Within rVV10, MoCu₂Br₆ (R3̄) (+2.4% equibiaxial strain in (0001), other strain components zero) (remark: without LO-TO splitting) is found to have a highest phonon wavenumber at q = 0 (without LO–TO splitting) of 208 cm-1.
Within CAM-B3LYP, Ba6ZrSe5S3 (Fmm2) (remark: doubtful: it includes the strain energy of another functional's geometry) is found to have an enthalpy of mixing ΔH_mix from the Fm3̄m end members Ba₆ZrS₈ and Ba₆ZrSe₈ of 8.611 meV per atom.
Within PET-OMAD-S (machine-learned potential), Sn₂PbBeTe₄ (P2/m) is found to have a VRH shear modulus G of 20.36 GPa, a polycrystalline Young's modulus (Hill) of 53.46 GPa, a Poisson's ratio (Voigt–Reuss–Hill average) of 0.313, a polycrystalline longitudinal sound velocity of 3.254 km s⁻¹, a transverse acoustic velocity v_T in polycrystalline form of 1.698 km s⁻¹ and a θ_D from elastic constants of 185.5 K.
CaSrBa₂S₄ (Cmmm) was studied in vdW-DF-C09 (remark: doubtful), where its conduction-band effective mass equals 0.40 m₀.
PtAuAg2 (P4mm) was studied in MS0, where its E_f equals 0.0 eV/atom.
Within HSE06, TiHfSi (P4/nmm) (uniaxial strain ε = +0.8% along [110]) is found to have a V/N of 17 Å³/atom.
Within PET-OMAD-S (machine-learned potential), In₄PdNi₃ (Im3̄m) is found to have a V/N of 16 Å³/atom.
Within optB88-vdW, NbTaSi2C4 (P3m1) is found to have a V/N of 12 Å³/atom.